We ran PBE on a (010)-oriented surface of VCoCu in Imm2 (14.0 Å thick film) and found that its density of states at the Fermi level is 0.985 states/eV per atom. We ran HSE06@PBE on a (001)-oriented surface of HfZrO4 in P21 (5.2 Å thick film) and found that its theoretical band gap is 4.40 eV. When MnZnCoGaN in Pmmm is calculated with PBE, the net magnetic moment is 0.48 μB per atom. We ran vdW-DF-cx on a Zn(Ni) center (site 3 of 3) in PdNi3Si4 in Pm (doped with 16.7% zinc) and found that its density of states within about 0.4 eV of the Fermi level is 0.328 states/eV per atom. When a neutral V(As) center (site 4 of 4) in Ga3AlAs4 in P1 (+1% biaxial strain in the (001) plane (cubic {311}), 32-atom supercell, referenced to the pure elements) is calculated with r²SCAN+D4 (remark: doubtful: it includes the strain energy of another functional's geometry), the formation energy is 4.17 eV. When a free-standing 2D crystal of PtS2 in P-3m1 (4 ML) is calculated with PBE+D3(BJ), the theoretical smallest direct gap is 0.958 eV. When a Bi(Ge) center in GeSi2N4 in Cc (substituted fraction x = 1/4) is calculated with PBE, the lattice constant a is 6.647 Å, the lattice constant b is 9.606 Å, the lattice constant c is 5.789 Å, the mean distance from the doped site to its 4 nearest neighbours is 2.173 Å and the change in volume per atom is 5.028 %. We ran PBE on PdPtGe2 in Pmc21 and found that its theoretical band gap is 0.00 eV. When a free-standing 2D crystal of VOCl in Pmmn (2 ML) is calculated with PBEsol, the work function is 5.04 eV. When a (001)-oriented surface of α-Ga (13.4 Å thick film) is calculated with rSCAN, the work function is 4.24 eV. Experiment gives Ga (Cmce) a work function of 4.1 eV. We ran optB88-vdW on a (001) slab of CsCl (roughly 14 Å in thickness, outermost Cs sites occupied by Rb) and found that its theoretical band gap is 4.53 eV. When NaGaGe2O6 pyroxene is calculated with PBEsol, the hole mass (harmonic mean over directions) is 3.711 m_e.